Simulation summary

Compound	System	Method	Remark	Germanium character of the conduction band edge [%]	Minority-spin CBM minus majority-spin CBM [eV]
AlAs (F-43m) at a substitutional Ge doping level of 3.4×10²⁰ cm⁻³ (Al-site dopant fraction x = 1.56%)	periodically repeated neutral dopants, lattice constants fixed at the undoped r2SCAN values, no SOC	LAK on r2SCAN geometries	not checked against measurements	2.2	0.012